PBEsol gives Ti/AlP(3 ML)/Si(110) a log10 of the density of mid-gap states of 13.58 per eV and cm², a work of separation of 2.06 J/m² and a pinning slope S of 0.12.
PBEsol gives the platinum overlayer separated from the (110) surface of GaP by 2 planes of MgS a log10 of the density of mid-gap states of 12.97 per eV and cm², a work of separation of 1.25 J/m² and a pinning slope S of 0.29.
PBEsol gives the La contact to GaP(110) via H-capped 3-atomic-layer ZnS a log10 of the density of mid-gap states of 12.85 per eV and cm² and a work of separation of 1.32 J/m².
PBEsol gives Zn on P on 2-plane Si on GaP(110) a log10 of the density of mid-gap states of 13.43 per eV and cm² and a work of separation of 1.28 J/m².
PBEsol predicts that the gold overlayer separated from the (110) surface of GaAs by 3 planes of BeTe has a log10 of the density of mid-gap states of 13.55 per eV and cm².
PBEsol predicts that Ca on 3-plane ZnS on Si(110) has a log10 of the density of mid-gap states of 13.09 per eV and cm² and a work of separation of 1.28 J/m².
PBEsol gives Pt/P/GaP(110) a log10 of the density of mid-gap states of 14.24 per eV and cm² and a work of separation of 1.67 J/m².
PBEsol predicts that Al on As on 2-plane AlP on GaP(110) has a log10 of the density of mid-gap states of 13.37 per eV and cm² and a work of separation of 1.48 J/m².
PBEsol gives the Ca contact to GaP(110) via H-capped 2-atomic-layer ZnS a log10 of the density of mid-gap states of 12.85 per eV and cm² and a work of separation of 1.45 J/m².
PBEsol gives the Rh contact to GaP(110) via H-capped 2-atomic-layer AlP a log10 of the density of mid-gap states of 13.32 per eV and cm² and a work of separation of 2.39 J/m².
PBEsol predicts that the silver overlayer separated from the (110) surface of GaAs by 3 planes of MgS has a log10 of the density of mid-gap states of 12.52 per eV and cm² and a work of separation of 1.21 J/m².
PBEsol predicts that the gold overlayer separated from the (110) surface of GaP by 2 planes of BeTe has a log10 of the density of mid-gap states of 13.50 per eV and cm² and a work of separation of 1.34 J/m².